Calculated properties

r²SCAN predicts that ordered Ga0.875Al0.125N (Cm, #8) (under 6 GPa pressure) has a computed Eg^dir of 2.758 eV.
GW (G0W0@r²SCAN) gives Zn3Cd2MgTe6 (Cm, #8) ((010) biaxial strain, ε = -1.5%) a computed Eg^dir of 2.081 eV.
DFT-LDA predicts that PtSn2S3Se3 (P3m1, #156) ((0001) biaxial strain, ε = +1.6%) has a computed Eg^dir of 1.062 eV.
DFT-LDA gives Ag2GeS2Te (Imm2, #44) (applied [001]–[100] shear of +3%) (remark: doubtful: the gap is so narrow that the bands may be crossed or inverted) a computed Eg^dir of 0.085 eV.
HSEsol predicts that CdLi2GeS3Se (Cm, #8) has a computed Eg^dir of 3.008 eV.
rev-vdW-DF2 predicts that Sc4S4TeSe (C2/m, #12) has a computed Eg^dir of 1.156 eV.
HSE predicts that Y4N2STe2 (C2/m) (+1.6% uniaxial strain along [001], other dimensions held) has a computed Eg^dir of 1.768 eV, a strain energy Es of 1.408 meV atom⁻¹ and a σ (uniaxial, tension positive) of 1.260 GPa.
rVV10 predicts that C7H7NO3Se (P-1) has a computed Eg^dir of 1.540 eV.
HSE predicts that Cu2ZnSnS4 (I-4) (+1.6% biaxial strain in the (110) plane) has a computed Eg^dir of 1.434 eV.
HSE gives B7As3Sb4 (R3, #146) ((0001) biaxial strain, ε = -2.4%) a computed Eg^dir of 2.371 eV, a mh* (harmonic average over directions) of 0.236 mₑ and a ⟨σ∥⟩ (tension positive) of -8.601 GPa.
HSE06+D3 gives C16H28N2O2Zn (C2) a computed Eg^dir of 3.960 eV.
r²SCAN predicts that Ta3YO9 (Pnma, #62) has a computed Eg^dir of 3.268 eV.
HSE gives Zn8HgBeSe6Te4 (C2, #5) a computed Eg^dir of 1.863 eV.
HSEsol+SOC gives C4H8N12S6 (P2_1/c, #14) a computed Eg^dir of 1.141 eV.
evGW@r²SCAN gives ZnCdMg2O4 (P3m1, #156) ((0001) biaxial strain, ε = +2.4%) a computed Eg^dir of 2.949 eV.
GW (G0W0@r²SCAN) predicts that Zn4CdMgO6 (P3, #143) ((0001) biaxial strain, ε = +1.5%) has a computed Eg^dir of 2.515 eV.